[r²SCAN+rVV10] a-SiO2 with an OH site density of 4.1 sites/nm², reaction [CHO2]* + HfCl4 → Cl* + [CHO2]HfCl3 at a full inhibitor layer of HCOOH (bound by HCOOH + OH* → CHO2* + H2O; 4.1 per nm²), less one molecule per cell,, 1.45 nm² cell (remark: not checked against measurements; an unconfirmed saddle; one patch of a glass that a learned potential made; the slab has a lower form): TS energy relative to separated reactants = -0.38 eV, activation barrier relative to the adsorbed state = 0.81 eV
[rev-vdW-DF2//r²SCAN+rVV10] monoclinic ZrO2(-111) ALD starting surface with 4.5 bridging hydroxyls (OH) per nm², reaction O-H* + SiH(NMe2)3 → O-SiH(NMe2)2* + HNMe2 (first ligand exchange), 1.33 nm² cell (remark: r2SCAN+rVV10 missed its lab check on barriers): transition state energy with respect to the isolated reactants = -0.33 eV, activation energy of the reverse reaction starting from the adsorbed products = 0.65 eV, energetic span δE, max(E_j − E_i) with state j after state i, desorption included = 0.57 eV
[optB88-vdW//r²SCAN+rVV10] amorphous Si3N4 surface with 4.3 NH2 nm⁻² and 4.3 NH nm⁻², reaction N-H* + Mo(NMe2)4 → N-Mo(NMe2)3* + HNMe2 (Mo(NMe2)4 = tetrakis(dimethylamido)molybdenum) at a full inhibitor layer of acetic acid (bound by AcOH + NH2* → C2H3O2* + NH3; 4.3 per nm²), less one molecule per cell,, 1.16 nm² cell (remark: not checked against measurements; its edge-sharing tetrahedra may be unusually reactive; one patch of a glass that a learned potential made; the slab has a lower form): TS energy relative to separated reactants = 0.65 eV, activation barrier relative to the adsorbed state = 1.68 eV, transition-state destabilization by the inhibitor (positive if raised), inhibited minus uninhibited surface at their respective best sites = 0.93 eV, reaction energy between isolated reactants and isolated products = -0.30 eV
[r²SCAN+rVV10] bare copper(111), reaction [C4H9S]* + Ru(tmm)(CO)3 → [C4H9S]Ru(tmm)(CO)2* + CO (Ru(tmm)(CO)3 = tricarbonyl(trimethylenemethane)ruthenium) at a full inhibitor layer of diethyl sulfide (bound by Et2S → C4H9S* + ½ H2; 2.7 per nm²), 1.48 nm² cell (remark: not checked against measurements; an unconfirmed saddle): TS energy relative to separated reactants = 1.23 eV, activation barrier relative to the adsorbed state = 1.62 eV
[optB88-vdW//r²SCAN+rVV10] amorphous Al2O3 with 7.2 OH per nm², reaction [C3H7O]* + MoO2Cl2 → Cl* + [C3H7O]MoO2Cl at a full inhibitor layer of isopropanol (bound by iPrOH + OH* → C3H7O* + H2O; 3.6 per nm²), 1.11 nm² cell (remark: not checked against measurements; from a constrained structure, not a true saddle; one patch of a glass that a learned potential made; the constraint may raise the top; the slab has a lower form; the true top may be higher): TS energy relative to separated reactants = 0.08 eV, activation barrier relative to the adsorbed state = 0.66 eV
[optB88-vdW//r²SCAN+rVV10] pristine C54-TiSi2(001), reaction MoO2Cl2 → MoO2Cl* + Cl* at a full inhibitor layer of acetic acid (bound by AcOH → C2H3O2* + H*; 3.2 per nm²), less one molecule per cell,, 1.57 nm² cell (remark: not checked against measurements; its electronic state is in doubt; the slab has a lower form): TS energy relative to separated reactants = -2.96 eV, ΔE_rxn (separated reactants → adsorbed products) = -3.21 eV
[optB88-vdW//r²SCAN+rVV10] a-HfO2 with an OH site density of 6.7 sites/nm², reaction O-H* + MoCl5 → O-MoCl4* + HCl at a full inhibitor layer of butylphosphonic acid (bound by BuPO3H2 + OH* → PC4H10O3* + H2O; 3.3 per nm²), less one molecule per cell,, 1.19 nm² cell (remark: not checked against measurements; from a constrained structure, not a true saddle; one patch of a glass that a learned potential made): TS energy relative to separated reactants = -0.92 eV, activation barrier relative to the adsorbed state = 0.57 eV, transition-state destabilization by the inhibitor (positive if raised), inhibited minus uninhibited surface at their respective best sites = 0.97 eV
[rev-vdW-DF2//r²SCAN+rVV10] TiN (100), bare, reaction RuO4 → RuO3* + O* at a full inhibitor layer of CF3COOH (bound by CF3COOH → C2O2F3* + ½ H2; 5.6 per nm²), 1.78 nm² cell (remark: not checked against measurements; other bonds change too; the inhibitors move aside, over an unknown barrier; the top may be a constrained point on the way into the layer): TS energy relative to separated reactants = 2.37 eV, transition-state destabilization by the inhibitor (positive if raised), inhibited minus uninhibited surface at their respective best sites = 7.99 eV
[rev-vdW-DF2 on r²SCAN+rVV10 geometries] amorphous SiOₓ with x = 1.5 (modelled as Si44O66), reaction Si-O + H2O → Si-OH + H-O of one molecule with one Si-O bond, at one 1.65 Å bond picked for a low transition state, with the attacked Si bonded to 3 O and 1 Si, and the leaving O to 2 Si at an angle of 121° to the bond (remark: barely checked against measurements; the glass is a bond-switching model; probably about 0.2 eV too low, to judge by coupled cluster on molecules; the highest of 2 saddles): transition state energy E_TS (referenced to the free gas and pristine glass) = 0.62 eV, activation energy relative to the molecule's lowest-energy state next to the bond = 1.04 eV
[rev-vdW-DF2//r²SCAN+rVV10] bare ruthenium(0001), reaction HfCp(NMe2)3 → Hf(C5H5)(NMe2)2* + NMe2* (HfCp(NMe2)3 = (cyclopentadienyl)tris(dimethylamido)hafnium) at a full inhibitor layer of 1,3-dimethylimidazol-2-ylidene (bound by IMe → C5H7N2* + ½ H2; 3.8 per nm²), less one molecule per cell,, 1.57 nm² cell (remark: not checked against measurements): TS energy relative to separated reactants = 2.04 eV, activation barrier relative to the adsorbed state = 2.99 eV, transition-state destabilization by the inhibitor (positive if raised), inhibited minus uninhibited surface at their respective best sites = 3.82 eV
[r²SCAN+rVV10] a-TiO2 with an OH site density of 4.1 sites/nm², reaction O-H* + Hf(NMe2)4 → O-Hf(NMe2)3* + HNMe2 (Hf(NMe2)4 = tetrakis(dimethylamido)hafnium) at a full inhibitor layer of aniline (bound by aniline + OH* → C6H6N* + H2O; 2.7 per nm²), 1.46 nm² cell (remark: not checked against measurements; one patch of a glass that a learned potential made): TS energy relative to separated reactants = -1.28 eV, activation barrier relative to the adsorbed state = 1.03 eV, transition-state destabilization by the inhibitor (positive if raised), inhibited minus uninhibited surface at their respective best sites = 0.91 eV
[PBE0-D3(BJ) on r²SCAN+rVV10 geometries] organosilicate glass (SiCOH) with two methyl groups to three Si (modelled as Si27C18O45H54), reaction Si-O + CH3OH → Si-OCH3 + H-O of one molecule with one Si-O bond, lowest found in a search over such bonds (remark: barely checked against measurements; the glass is a bond-switching model; probably about 0.2 eV too low, to judge by coupled cluster on molecules): transition state energy E_TS (referenced to the free gas and pristine glass) = 0.80 eV
[optB88-vdW//r²SCAN+rVV10] Cu2O(100) with 5.6 bridging OH per nm² (a model of copper's native oxide), reaction O-H* + Ru(cymene)(chd) → O-Ru(chd)(cymene·H)* (Ru(cymene)(chd) = (1,3-cyclohexadiene)(p-cymene)ruthenium), 1.43 nm² cell (remark: r2SCAN+rVV10 missed its lab check on barriers; a lower path may exist): TS energy relative to separated reactants = 0.49 eV
[r²SCAN+rVV10] bare Mo(110), reaction [C4H7O]* + Ru(tmm)(CO)3 → [C4H7O]Ru(tmm)(CO)2* + CO (Ru(tmm)(CO)3 = tricarbonyl(trimethylenemethane)ruthenium) at a full inhibitor layer of butanal (bound by butanal → C4H7O* + ½ H2; 5.9 per nm²), 1.54 nm² cell (remark: not checked against measurements; a structure isn't fully relaxed; from a constrained structure, not a true saddle): TS energy relative to separated reactants = 4.67 eV, activation barrier relative to the adsorbed state = 5.15 eV
[rev-vdW-DF2//r²SCAN+rVV10] bare tungsten(110), reaction [C6H5N]H* + HfCp2Cl2 → [C6H5N]Hf(C5H5)2Cl* + HCl (HfCp2Cl2 = dichlorobis(cyclopentadienyl)hafnium) at a full inhibitor layer of aniline (bound by aniline → C6H6N* + ½ H2; 2.0 per nm²), 1.48 nm² cell (remark: not checked against measurements; from a constrained structure, not a true saddle): TS energy relative to separated reactants = 0.19 eV, activation barrier relative to the adsorbed state = 1.08 eV
[optB88-vdW//r²SCAN+rVV10] Mo native oxide, modeled as a-MoO3 with 4.1 OH/nm², reaction Ru(dmpd)2 → C14H21Ru* + H* (by C-H scission; Ru(dmpd)2 = bis(2,4-dimethylpentadienyl)ruthenium), 1.46 nm² cell (remark: r2SCAN+rVV10 missed its lab check on barriers; from a constrained structure, not a true saddle; its electronic state is in doubt; one patch of a glass that a learned potential made): TS energy relative to separated reactants = -0.03 eV